First-principles data

compound, space group, method, mh* (harmonic average over directions) [m₀], alloy formation enthalpy from the I-4 parent compounds BeCu2SnSe4 and BeCu2SnS4 [meV/atom]
BeCu2SnSe2S2, C2, LDA, 0.185, 7.110